Calculated properties

Compound; Space group; Case; Theory; Result
W; Im-3m; W migration by the vacancy mechanism, path: a nearest-neighbour hop; RPBE; migration barrier 1.71 eV
layered hexagonal (held flat) AlN with B on 8.33% of the cation sites; -; clamped to the wurtzite phase's (0001) plane at +3% biaxial strain, one quasi-random Al44B4N48 cell; r2SCAN+rVV10; "effective coordination number of Al 4.0; mean bond length of Al 1.887 Å; effective coordination number of B 3.0; mean bond length of B 1.530 Å; effective coordination number of N 3.4; mean bond length of N 1.808 Å"